Calculated properties

When Al in place of one Ti atom 4.2 Å below the Al-terminated γ-TiAl(110) surface (indexed on the four-atom unit cell) is calculated with BEEF-vdW on rescaled rev-vdW-DF2 geometries (remark: the same calculation in rev-vdW-DF2 missed its lab check on pure metals), the formation energy of substitutional Al on the Ti site (referenced to the elemental solids) is 0.10 eV.

When Cr_Hf in free-standing monolayer 1T-HfS2 is calculated with dielectric-dependent range-separated hybrid r2SCAN (remark: a shallow level, mostly set by the cell's size; depends on the cell's size; one charge is never the lowest in HSE06 (negative U); such values missed their lab check), the (0/-1) thermodynamic transition level above the valence band edge is 0.67 eV, the (0/-1) thermodynamic transition level below the conduction band edge is 2.38 eV and the CTL (0/-1) w.r.t. vacuum is -6.82 eV.

We ran r2SCAN+rVV10 on a surface O atom (bonded to H and 2 Hf; 0.1 Å above the adsorbate-free surface's top heavy atom) beside reacted HCl (split into Cl (on Hf) and H (on O)) on bare monoclinic HfO2(-111) (coverage 0.76 per nm²) (remark: other products may be lower) and found that its O–H bond length is 0.96 Å, its shortest O–Hf bond length is 2.15 Å and its longest O–Hf bond length is 2.17 Å.

When the gas-phase reaction MoH2Cp2 → MoCp2 + H2 is calculated with ωB97M(2)//PBE0-D3(BJ) (remark: not checked against measurements), the reaction enthalpy ΔrH at T = 298 K is 135.1 kJ mol⁻¹.